{"compound": "Ca₂Ga₂Br", "space_group": "No. 194", "system": "(0001) facet", "method": "r2SCAN+rVV10", "surface energy per unit area [J/m²]": 0.5}
{"compound": "WO₂F", "space_group": "No. 15", "system": "temperature: 300, grain: 50, mass of: F, mass: 1.0", "method": "Boltzmann equation in r2SCAN+U, with F's mass set to 1", "remark": "without scattering by spins", "r2SCAN+U Boltzmann-transport lattice thermal conductivity κ_lat at 300 K, averaged over x, y and z, with the mass of one element artificially changed [W m⁻¹ K⁻¹]": 19.85, "largest eigenvalue of the κl tensor at 300 K (Peierls–Boltzmann equation, r2SCAN+U, mass of one species rescaled) [W m⁻¹ K⁻¹]": 20.68, "smallest principal value of the lattice thermal conductivity tensor at 300 K from the Boltzmann transport equation with r²SCAN+U and a modified mass for one element [W m⁻¹ K⁻¹]": 18.83, "lattice thermal conductivity anisotropy ratio κ_max/κ_min at 300 K (BTE, r2SCAN+U, one element's mass changed)": 1.10, "mean lattice thermal conductivity κl at 300 K with all elements monoisotopic and one assigned a different mass (Boltzmann transport, r2SCAN with a Hubbard U) [W m⁻¹ K⁻¹]": 19.91, "a-axis phonon thermal conductivity κph at T = 300 K (Boltzmann transport, r2SCAN with Hubbard U, one element's mass artificially changed) [W m⁻¹ K⁻¹]": 19.35}